A Zn atom (in C2H5Zn; bonded to C, and to 3 N of the surface) of the adsorbed product of the step N-H* + ZnEt2 → N-ZnEt* + C2H6 on TiN(111) with a full NH adlayer extending the nitrogen sublattice (adsorbed at a surface density of 1.08 × 10¹⁴ per cm²) was studied in r2SCAN on r2SCAN+rVV10 geometries (remark: an idealized termination; the product may have lower forms; the hole is probably overscreened in this small cell), where its Bader charge on core-ionised Zn, counting the hole's positive charge equals 1.50 e and its Bader electrons gained by the adsorbate upon core-hole creation (overestimates the charge transfer) equals 0.41.
Within r2SCAN meta-GGA, the Na–Al complex (Na_Zn–Al_Zn) in zinc blende ZnS (F-43m) (charge state 0) is found to have an average net Bader charge of 4 zinc atoms at a distance of 5.1 Å from the defect centre of 0.94 e and an average net Bader charge of 2 zinc atoms at a distance of 5.8 Å from the defect centre of 0.94 e.
Within r2SCAN meta-GGA, (111) cleavage through a layer of substitutional Zn on Rh sites in Rh (Fm-3m) (Γ_Zn = 4.0 nm⁻² (1 per 4 primitive 2D cells), cell charge q = 0, cleavage between atomic planes spaced by 2.19 Å, pre-cleavage state with Zn in the host) (remark: r2SCAN probably overstates the clean faces' magnetism) is found to have a Bader charge on Zn of 0.57 e, a minimum Zn-Rh distance of 2.689 angstrom and an expansion perpendicular to the sheet of 0.02 angstrom.